compound  space group  case  theory  result  experiment
Pb3Ti2SnO9  Cm  -  BLYP  lowest optical phonon at the zone centre (negative if imaginary) 46.27 cm⁻¹  -
sodium hydride  Fm-3m  -2.25% biaxial strain in the (001) plane  PBEsol  lowest optical phonon at the zone centre (negative if imaginary) 460.8 cm⁻¹; mean electronic relative permittivity 3.264; long-wavelength refractive index (mean over directions) 1.807; birefringence (extraordinary less ordinary index) 0.019  unstrained NaH (Fm-3m): refractive index = 1.47 (at 589 nm, 298 K)
RbNiFeAs2  I-4m2  -  PET-OMat-S (machine-learned potential)  lowest optical phonon at the zone centre (negative if imaginary) 74.79 cm⁻¹  -
MgCdSSe  P3m1  on the lattice of MgZnSSe  MACE-MPA-0 (machine-learned potential)  lowest optical phonon at the zone centre (negative if imaginary) 36.86 cm⁻¹  -
indium(II) sulfide  -  2D form  PET-OMat-S (machine-learned potential)  lowest optical phonon at the zone centre (negative if imaginary) 35.76 cm⁻¹  -
rock-salt RbF  Fm-3m  -1% biaxial strain in the (110) plane  RPBE+D3  lowest optical phonon at the zone centre (negative if imaginary) 136.4 cm⁻¹  -
LaAgOTe  P3m1  -  PBE  lowest optical phonon at the zone centre (negative if imaginary) 47.52 cm⁻¹  -
RuPt  P4/mmm  +0.8% biaxial strain in the (001) plane  WC  lowest optical phonon at the zone centre (negative if imaginary) 158.0 cm⁻¹  -
MnFe3  P4/mmm  -  MACE-MPA-0 (machine-learned potential)  lowest optical phonon at the zone centre (negative if imaginary) 151.4 cm⁻¹  -
Ce2RuAlO6  I4/m  -  MACE-MPA-0 (machine-learned potential)  lowest optical phonon at the zone centre (negative if imaginary) -148.9 cm⁻¹  -
Au3Sn  Fm-3m  -  PET-OMat-S (machine-learned potential)  lowest optical phonon at the zone centre (negative if imaginary) 68.05 cm⁻¹  -
CdZn3SSe3  R3m  -  Stillinger-Weber (force field)  lowest optical phonon at the zone centre (negative if imaginary) 113.7 cm⁻¹  -